DFT results

crystal, symmetry, case, method, density of states within about 0.2 eV of the Fermi level [states/eV per atom]
LaRuPdSi₂(100) surface, I4̄m2, 12.3 Å thick film, r2SCAN+SOC, 0.439